Q: What does r2SCAN meta-GGA give for Sc₄Pd₃Ge (scandium palladium germanide) [R3̄m]?
A: The plasma frequency ωp is 4.75 eV, the RMS Fermi velocity is 4.96 ×10⁵ m/s, the interconnect figure of merit ρλ is 11.3 ×10⁻¹⁶ Ω m², the plasma frequency along the direction where it is lowest is 4.31 eV, the largest principal plasma frequency is 4.95 eV and the product of bulk resistivity and mean free path (ρ0λ) along the optimal axis is 10.4 ×10⁻¹⁶ Ω m².

Q: What does r2SCAN meta-GGA give for Fe₃Rh₄Si (iron rhodium silicide) [I4/mmm]?
A: The plasma frequency ωp is 4.17 eV, the RMS Fermi velocity is 4.23 ×10⁵ m/s, the interconnect figure of merit ρλ is 15.7 ×10⁻¹⁶ Ω m², the plasma frequency along the direction where it is lowest is 4.08 eV, the largest principal plasma frequency is 4.34 eV and the product of bulk resistivity and mean free path (ρ0λ) along the optimal axis is 15.3 ×10⁻¹⁶ Ω m².

Task: estimate the r2SCAN meta-GGA result for FeTi₄S₈ (iron titanium sulfide) [C2/m].
Answer: plasma frequency ωp 1.88 eV, RMS Fermi velocity 2.35 ×10⁵ m/s, interconnect figure of merit ρλ 35.1 ×10⁻¹⁶ Ω m², plasma frequency along the direction where it is lowest 1.48 eV, largest principal plasma frequency 2.14 eV and product of bulk resistivity and mean free path (ρ0λ) along the optimal axis 27.7 ×10⁻¹⁶ Ω m²

Task: estimate the r2SCAN meta-GGA result for the Ba-Pd-In compound BaPd₆In₆ [Immm].
Answer: plasma frequency ωp 3.79 eV, RMS Fermi velocity 4.95 ×10⁵ m/s, interconnect figure of merit ρλ 19.1 ×10⁻¹⁶ Ω m², plasma frequency along the direction where it is lowest 2.70 eV, largest principal plasma frequency 5.13 eV and product of bulk resistivity and mean free path (ρ0λ) along the optimal axis 11.8 ×10⁻¹⁶ Ω m²

Task: estimate the r2SCAN meta-GGA result for Er₂Ru₃Si₅ (erbium ruthenium silicide) [Ibam].
Answer: plasma frequency ωp 1.59 eV, RMS Fermi velocity 3.50 ×10⁵ m/s, interconnect figure of merit ρλ 72.2 ×10⁻¹⁶ Ω m², plasma frequency along the direction where it is lowest 1.01 eV, largest principal plasma frequency 2.10 eV and product of bulk resistivity and mean free path (ρ0λ) along the optimal axis 45.5 ×10⁻¹⁶ Ω m²

Task: estimate the r2SCAN meta-GGA result for PdPt₂B₂ (palladium platinum boride) [Cc].
Answer: plasma frequency ωp 4.55 eV, RMS Fermi velocity 8.50 ×10⁵ m/s, interconnect figure of merit ρλ 20.7 ×10⁻¹⁶ Ω m², plasma frequency along the direction where it is lowest 4.53 eV, largest principal plasma frequency 4.57 eV and product of bulk resistivity and mean free path (ρ0λ) along the optimal axis 19.3 ×10⁻¹⁶ Ω m²

Task: estimate the r2SCAN meta-GGA result for HfNiB4 [Pbam].
Answer: plasma frequency ωp 3.02 eV, RMS Fermi velocity 3.23 ×10⁵ m/s, interconnect figure of merit ρλ 19.2 ×10⁻¹⁶ Ω m², plasma frequency along the direction where it is lowest 2.68 eV, largest principal plasma frequency 3.48 eV and product of bulk resistivity and mean free path (ρ0λ) along the optimal axis 15.2 ×10⁻¹⁶ Ω m²

Task: estimate the r2SCAN meta-GGA result for the Sr-Mg-Zn-Ga compound SrMgZnGa₂ [I4̄m2].
Answer: plasma frequency ωp 5.53 eV, RMS Fermi velocity 8.59 ×10⁵ m/s, interconnect figure of merit ρλ 14.1 ×10⁻¹⁶ Ω m², plasma frequency along the direction where it is lowest 5.02 eV, largest principal plasma frequency 6.43 eV and product of bulk resistivity and mean free path (ρ0λ) along the optimal axis 11.0 ×10⁻¹⁶ Ω m²

Q: What does r2SCAN meta-GGA give for SrMnFeC₂ (strontium manganese iron carbide) [I4̄m2]?
A: The plasma frequency ωp is 1.99 eV, the RMS Fermi velocity is 3.15 ×10⁵ m/s, the interconnect figure of merit ρλ is 42.4 ×10⁻¹⁶ Ω m², the plasma frequency along the direction where it is lowest is 1.30 eV, the largest principal plasma frequency is 2.26 eV and the product of bulk resistivity and mean free path (ρ0λ) along the optimal axis is 33.6 ×10⁻¹⁶ Ω m².

Q: What does r2SCAN meta-GGA give for CaBa₃Sb₂O₆ [P3̄m1]?
A: The plasma frequency ωp is 2.14 eV, the RMS Fermi velocity is 3.51 ×10⁵ m/s, the interconnect figure of merit ρλ is 40.2 ×10⁻¹⁶ Ω m², the plasma frequency along the direction where it is lowest is 0.79 eV, the largest principal plasma frequency is 2.56 eV and the product of bulk resistivity and mean free path (ρ0λ) along the optimal axis is 28.1 ×10⁻¹⁶ Ω m².

Q: What does r2SCAN meta-GGA give for ordered Sr₁.₅Ca₁.₅Au₂ [Amm2]?
A: The plasma frequency ωp is 2.89 eV, the RMS Fermi velocity is 3.73 ×10⁵ m/s, the interconnect figure of merit ρλ is 23.4 ×10⁻¹⁶ Ω m², the plasma frequency along the direction where it is lowest is 2.69 eV, the largest principal plasma frequency is 3.11 eV and the product of bulk resistivity and mean free path (ρ0λ) along the optimal axis is 21.0 ×10⁻¹⁶ Ω m².

Task: estimate the r2SCAN meta-GGA result for the Rh-Ir-In compound Rh₃IrIn₄ [P4/mmm].
Answer: plasma frequency ωp 5.29 eV, RMS Fermi velocity 8.06 ×10⁵ m/s, interconnect figure of merit ρλ 15.2 ×10⁻¹⁶ Ω m², plasma frequency along the direction where it is lowest 4.74 eV, largest principal plasma frequency 6.24 eV and product of bulk resistivity and mean free path (ρ0λ) along the optimal axis 9.93 ×10⁻¹⁶ Ω m²

Task: estimate the r2SCAN meta-GGA result for the Zr-Co-Ir-Cu compound Zr₈Co₂IrCu [C222].
Answer: plasma frequency ωp 2.28 eV, RMS Fermi velocity 1.94 ×10⁵ m/s, interconnect figure of merit ρλ 20.1 ×10⁻¹⁶ Ω m², plasma frequency along the direction where it is lowest 2.04 eV, largest principal plasma frequency 2.43 eV and product of bulk resistivity and mean free path (ρ0λ) along the optimal axis 17.5 ×10⁻¹⁶ Ω m²

Task: estimate the r2SCAN meta-GGA result for the Y-Ga compound YGa₄ [Imma].
Answer: plasma frequency ωp 4.87 eV, RMS Fermi velocity 7.15 ×10⁵ m/s, interconnect figure of merit ρλ 16.1 ×10⁻¹⁶ Ω m², plasma frequency along the direction where it is lowest 4.27 eV, largest principal plasma frequency 5.83 eV and product of bulk resistivity and mean free path (ρ0λ) along the optimal axis 12.1 ×10⁻¹⁶ Ω m²

Q: What does r2SCAN meta-GGA give for CePdPb [P-62m]?
A: The plasma frequency ωp is 2.16 eV, the RMS Fermi velocity is 3.39 ×10⁵ m/s, the interconnect figure of merit ρλ is 38.1 ×10⁻¹⁶ Ω m², the plasma frequency along the direction where it is lowest is 1.81 eV, the largest principal plasma frequency is 2.73 eV and the product of bulk resistivity and mean free path (ρ0λ) along the optimal axis is 22.9 ×10⁻¹⁶ Ω m².

Q: What does r2SCAN+rVV10 give for BaAgSe₂ (barium silver selenide) [P4/mmm]?
A: The plasma frequency ωp is 4.00 eV, the RMS Fermi velocity is 7.80 ×10⁵ m/s, the interconnect figure of merit ρλ is 27.1 ×10⁻¹⁶ Ω m², the plasma frequency along the direction where it is lowest is 0.45 eV, the largest principal plasma frequency is 4.89 eV and the product of bulk resistivity and mean free path (ρ0λ) along the optimal axis is 18.3 ×10⁻¹⁶ Ω m².

Q: What does r2SCAN+U give for Ba₄LuMn₃O₁₂ (barium lutetium manganese oxide) [R3̄m]?
A: The plasma frequency ωp is 0.72 eV, the RMS Fermi velocity is 0.71 ×10⁵ m/s, the interconnect figure of merit ρλ is 73.8 ×10⁻¹⁶ Ω m², the plasma frequency along the direction where it is lowest is 0.40 eV, the largest principal plasma frequency is 0.83 eV and the product of bulk resistivity and mean free path (ρ0λ) along the optimal axis is 55.9 ×10⁻¹⁶ Ω m².

Q: What does r2SCAN+rVV10 give for AgGaSe₂ (silver gallium selenide) [Pmn2₁]?
A: The plasma frequency ωp is 0.52 eV, the RMS Fermi velocity is 3.12 ×10⁵ m/s, the interconnect figure of merit ρλ is 689 ×10⁻¹⁶ Ω m², the plasma frequency along the direction where it is lowest is 0.35 eV, the largest principal plasma frequency is 0.70 eV and the product of bulk resistivity and mean free path (ρ0λ) along the optimal axis is 351 ×10⁻¹⁶ Ω m².

Task: estimate the r2SCAN meta-GGA result for Y₂IrPtSi₄ (yttrium iridium platinum silicide) [Amm2].
Answer: plasma frequency ωp 4.89 eV, RMS Fermi velocity 7.10 ×10⁵ m/s, interconnect figure of merit ρλ 15.1 ×10⁻¹⁶ Ω m², plasma frequency along the direction where it is lowest 2.91 eV, largest principal plasma frequency 5.75 eV and product of bulk resistivity and mean free path (ρ0λ) along the optimal axis 11.4 ×10⁻¹⁶ Ω m²

Q: What does r2SCAN meta-GGA give for the Mn-Ru-Ir compound MnRuIr₆ [P6̄m2]?
A: The plasma frequency ωp is 4.53 eV, the RMS Fermi velocity is 3.69 ×10⁵ m/s, the interconnect figure of merit ρλ is 10.1 ×10⁻¹⁶ Ω m², the plasma frequency along the direction where it is lowest is 4.48 eV, the largest principal plasma frequency is 4.55 eV and the product of bulk resistivity and mean free path (ρ0λ) along the optimal axis is 8.76 ×10⁻¹⁶ Ω m².

Task: estimate the r2SCAN meta-GGA result for the Eu-Rh compound Eu₅Rh₂ [C2/c].
Answer: plasma frequency ωp 1.69 eV, RMS Fermi velocity 2.05 ×10⁵ m/s, interconnect figure of merit ρλ 40.9 ×10⁻¹⁶ Ω m², plasma frequency along the direction where it is lowest 1.37 eV, largest principal plasma frequency 1.87 eV and product of bulk resistivity and mean free path (ρ0λ) along the optimal axis 35.6 ×10⁻¹⁶ Ω m²

Q: What does r2SCAN meta-GGA give for the Nb-W-Sn compound Nb₁₂WSn₃ [Pmmm]?
A: The plasma frequency ωp is 2.70 eV, the RMS Fermi velocity is 2.48 ×10⁵ m/s, the interconnect figure of merit ρλ is 18.3 ×10⁻¹⁶ Ω m², the plasma frequency along the direction where it is lowest is 2.52 eV, the largest principal plasma frequency is 2.87 eV and the product of bulk resistivity and mean free path (ρ0λ) along the optimal axis is 17.7 ×10⁻¹⁶ Ω m².

Task: estimate the r2SCAN meta-GGA result for Ce₆Mg₂₃C (cerium magnesium carbide) [Fm3̄m].
Answer: plasma frequency ωp 1.60 eV, RMS Fermi velocity 1.97 ×10⁵ m/s, interconnect figure of merit ρλ 43.6 ×10⁻¹⁶ Ω m² and current spin polarization -1 %

Q: What does r2SCAN meta-GGA give for the Mg-Rh-Pd compound Mg₄Rh₃Pd [I4/mmm]?
A: The plasma frequency ωp is 5.85 eV, the RMS Fermi velocity is 6.87 ×10⁵ m/s, the interconnect figure of merit ρλ is 10.4 ×10⁻¹⁶ Ω m², the plasma frequency along the direction where it is lowest is 5.74 eV, the largest principal plasma frequency is 5.90 eV and the product of bulk resistivity and mean free path (ρ0λ) along the optimal axis is 10.1 ×10⁻¹⁶ Ω m².

Q: What does r2SCAN meta-GGA give for Ta₅Ni₄P₄ (tantalum nickel phosphide) [I4/m]?
A: The plasma frequency ωp is 2.47 eV, the RMS Fermi velocity is 2.97 ×10⁵ m/s, the interconnect figure of merit ρλ is 25.0 ×10⁻¹⁶ Ω m², the plasma frequency along the direction where it is lowest is 2.37 eV, the largest principal plasma frequency is 2.67 eV and the product of bulk resistivity and mean free path (ρ0λ) along the optimal axis is 21.8 ×10⁻¹⁶ Ω m².

Q: What does r2SCAN meta-GGA give for the Pt-Ga compound Pt₂Ga [Pmma]?
A: The plasma frequency ωp is 1.86 eV, the RMS Fermi velocity is 3.66 ×10⁵ m/s, the interconnect figure of merit ρλ is 56.0 ×10⁻¹⁶ Ω m², the plasma frequency along the direction where it is lowest is 1.60 eV, the largest principal plasma frequency is 2.12 eV and the product of bulk resistivity and mean free path (ρ0λ) along the optimal axis is 41.0 ×10⁻¹⁶ Ω m².

Task: estimate the r2SCAN meta-GGA result for the Ti-Pd compound Ti₂Pd [Cmcm].
Answer: plasma frequency ωp 2.26 eV, RMS Fermi velocity 1.99 ×10⁵ m/s, interconnect figure of merit ρλ 21.4 ×10⁻¹⁶ Ω m², plasma frequency along the direction where it is lowest 1.69 eV, largest principal plasma frequency 2.52 eV and product of bulk resistivity and mean free path (ρ0λ) along the optimal axis 17.2 ×10⁻¹⁶ Ω m²

Q: What does r2SCAN meta-GGA give for LaY₄Se₅ (lanthanum yttrium selenide) [C2/m]?
A: The plasma frequency ωp is 4.85 eV, the RMS Fermi velocity is 6.59 ×10⁵ m/s, the interconnect figure of merit ρλ is 14.9 ×10⁻¹⁶ Ω m², the plasma frequency along the direction where it is lowest is 4.56 eV, the largest principal plasma frequency is 5.11 eV and the product of bulk resistivity and mean free path (ρ0λ) along the optimal axis is 13.7 ×10⁻¹⁶ Ω m².

Task: estimate the r2SCAN meta-GGA result for Bi₆VO₁₂ (bismuth vanadium oxide) [R3̄].
Answer: plasma frequency ωp 1.59 eV, RMS Fermi velocity 1.76 ×10⁵ m/s, interconnect figure of merit ρλ 39.6 ×10⁻¹⁶ Ω m², plasma frequency along the direction where it is lowest 0.93 eV, largest principal plasma frequency 1.83 eV and product of bulk resistivity and mean free path (ρ0λ) along the optimal axis 31.1 ×10⁻¹⁶ Ω m²

Q: What does r2SCAN meta-GGA give for Ca₂BN₂ [I4/mmm]?
A: The plasma frequency ωp is 1.54 eV, the RMS Fermi velocity is 2.24 ×10⁵ m/s, the interconnect figure of merit ρλ is 63.0 ×10⁻¹⁶ Ω m², the plasma frequency along the direction where it is lowest is 1.40 eV, the largest principal plasma frequency is 1.79 eV and the product of bulk resistivity and mean free path (ρ0λ) along the optimal axis is 44.9 ×10⁻¹⁶ Ω m².

Q: What does r2SCAN meta-GGA give for Pd₈AuGe₂ (palladium gold germanide) [Immm]?
A: The plasma frequency ωp is 4.36 eV, the RMS Fermi velocity is 5.27 ×10⁵ m/s, the interconnect figure of merit ρλ is 15.2 ×10⁻¹⁶ Ω m², the plasma frequency along the direction where it is lowest is 3.96 eV, the largest principal plasma frequency is 4.87 eV and the product of bulk resistivity and mean free path (ρ0λ) along the optimal axis is 13.6 ×10⁻¹⁶ Ω m².

Task: estimate the r2SCAN meta-GGA result for Mg6AgSn [P-6m2].
Answer: plasma frequency ωp 5.00 eV, RMS Fermi velocity 7.87 ×10⁵ m/s, interconnect figure of merit ρλ 16.6 ×10⁻¹⁶ Ω m², plasma frequency along the direction where it is lowest 4.74 eV, largest principal plasma frequency 5.12 eV and product of bulk resistivity and mean free path (ρ0λ) along the optimal axis 16.1 ×10⁻¹⁶ Ω m²